Computed values

HSE06 hybrid DFT run on BaLaNO [Pca21], (100) surface, 11.1 Å film finished: mean nearest-neighbor separation = 2.359 Å, separation of the film's two opposite outermost atomic planes = 8.639 Å, shortest interatomic distance = 2.151 Å